DFT results

H-covered GaN(10-10) at a coverage of 18.3 H atoms/nm², starting from the clean surface, reaction H(g) → H(surface), surface unit cell of 0.99 nm²; r²SCAN+rVV10 (remark: not checked against measurements; a rebuilt layer, which a real surface needn't reach); average reaction energy from zero to this coverage -2.91 eV
tungsten (110) surface with a half-monolayer (2×1) oxygen overlayer in threefold hollow sites, after adsorption of 3.5 fluorine atoms per square nanometer, reaction HF(g) → F(surface) + 1/2 H2(g), surface unit cell of 1.13 nm²; RPBE//r²SCAN+rVV10 (remark: r2SCAN+rVV10 missed its lab check); average reaction energy from zero to this coverage -0.63 eV